{"compound": "low-cristobalite SiO₂ (101) facet terminated by single silanols at 4.9/nm²", "system": "Cl atom (in Cl3HHfLaO2; bonded to Hf; one of 2 alike) of the adsorbed product of the step La-O-H* + HfCl4 → La-O-HfCl3* + HCl (earlier: LaCp3 binds at O-H and loses Cp as CpH, then H2O replaces the grafted group's Cp with OH, releasing CpH (twice)), coverage 0.61 per nm²", "method": "r2SCAN ΔSCF on r2SCAN+rVV10 geometries", "remark": "its lab check passed, but had no case like this; the product may have lower forms", "Cl 2p3/2 XPS binding energy referred to the vacuum level of the surface before adsorption and calibrated to a single measured peak [eV]": 204.54}
{"compound": "bare Ru(0001) surface", "system": "Cl atom (in Cl3W; bonded to W, and to 2 Ru of the surface) of the adsorbed product of the step WCl4* → WCl3* + Cl* (earlier: WCl5 dissociates at its bond to Cl), coverage 0.99 per nm²", "method": "RPBE ΔSCF on r2SCAN+rVV10 geometries", "remark": "its lab check passed, but had no case like this; the product may have lower forms", "Cl 2p3/2 binding energy (referenced to the Fermi level, calibrated to one measured line) [eV]": 199.06}